Calculated properties

We ran r2SCAN+rVV10 on neodymium iron telluride (NdFeTe3) (#63) and found that its density is 7.27 g/cc, its energy above the convex hull of competing phases is 95 meV per atom and its D(EF) is 0.38 per eV per atom.

We ran r2SCAN on intermetallic MnFe7 (#229) and found that its E_form is 0.06 eV/atom.

We ran r2SCAN on rhenium iron boride (Re3Fe2B) (#194) and found that its V/N is 12.6 Å³/atom.

When manganese iron oxide (Mn3Fe9O16) (#3) is calculated with HSE06, the calculated Eg (direct) is 1.50 eV, the density is 5.06 g/cc and the energy above the convex hull of competing phases is 19 meV per atom.

When chromium rhenium oxide (Cr2ReO5) (#15) is calculated with r2SCANh, the max. atomic moment is 2.32 μ_B, the saturation magnetic polarisation Js is 0.00 T and the E(lowest non-FM order) − E(FM) is -94 meV per magnetic atom.

When strontium chromium osmium oxide (Sr2CrOsO6) (#148) (element: Cr) is calculated with r2SCAN+U+V (U and V by linear response), the maximum local magnetic moment (r2SCAN+U+V) is 2.41 μ_B.

When Sr5P2O2 (#65) is calculated with r2SCAN, the density is 3.97 g/cc, the energy above the convex hull of competing phases is 77 meV per atom and the cohesive energy (E_coh) is 4.35 eV/atom.

We ran r2SCAN+rVV10 on tin iridium sulfide (SnIrS4) (#11) and found that its density is 6.26 g/cc, its energy above the convex hull of competing phases is 8 meV per atom and its cohesive energy (E_coh) is 4.41 eV/atom.

We ran r2SCAN on Y4C2SBrCl (P63mc) and found that its E_form is -1.60 eV/atom.

We ran PBEsol on intermetallic ScTiOsAu (#129) and found that its magnetic moment per atom is 0.00 Bohr magnetons per atom.

When intermetallic Hf2Zn (#139) is calculated with r2SCAN, the V/N is 19.5 Å³/atom.

We ran r2SCAN+rVV10 on tin tantalum oxide (SnTa2O7) (#14) (NM calculation) and found that its calculated Eg (direct) is 3.45 eV.

We ran r2SCAN on strontium cobalt molybdenum nitride (SrCoMoN3) (#12) and found that its max. atomic moment is 2.14 μ_B, its saturation magnetic polarisation Js is 0.00 T and its E(lowest non-FM order) − E(FM) is -79.5 meV per magnetic atom.

We ran HSE06 on Mn2Sc2O7 (Fd-3m) and found that its max. atomic moment is 2.63 μ_B, its saturation magnetic polarisation Js is 0.64 T and its E(lowest non-FM order) − E(FM) is 6 meV per magnetic atom.

When inverse spinel MgGa2O4 (#74) is calculated with r2SCAN, the calculated Eg (direct) is 3.44 eV.

We ran r2SCAN+rVV10 on palladium indium arsenide (Pd3InAs3) (#29) and found that its density is 8.80 g/cc, its energy above the convex hull of competing phases is 80 meV per atom, its cohesive energy (E_coh) is 3.96 eV/atom and its D(EF) is 0.30 per eV per atom.

We ran r2SCAN on AgSbSe (P21/c) and found that its magnetic moment per atom is 0.00 Bohr magnetons per atom.

We ran r2SCAN on ruthenium iridium oxide (RuIrO3) (#155) and found that its calculated Eg (direct) is 0.60 eV.

We ran r2SCAN on an intermetallic LiPd2Al(213) slab (#139) and found that its surface energy γ is 1.38 J m⁻².

When molybdenum selenide (MoSe4) (#1) is calculated with r2SCAN+rVV10, the V/N is 23.7 Å³/atom.

We ran r2SCAN+rVV10 on barium indium bismuth antimonide (BaIn2BiSb) (#6) and found that its density is 6.81 g/cc, its energy above the convex hull of competing phases is -2 meV per atom and its cohesive energy (E_coh) is 3.19 eV/atom.

We ran r2SCAN on niobium iron antimonide (Nb15Fe16Sb16) (#217) and found that its B0 is 161 GPa.

We ran r2SCAN on intermetallic NiBe2 (#139) and found that its magnetic moment per atom is 0.12 Bohr magnetons per atom.

We ran r2SCAN on scandium boride (Sc4B) (#139) and found that its calculated band-gap energy is 0.00 eV.